Formula	Symmetry	Method	G [GPa]	Young's modulus (Y) [GPa]
NaSrCaNF₂	P3m1	DFT (r2SCAN)	36	90
K2Nb3Se6	P63/mcm	DFT (r2SCAN)	29	74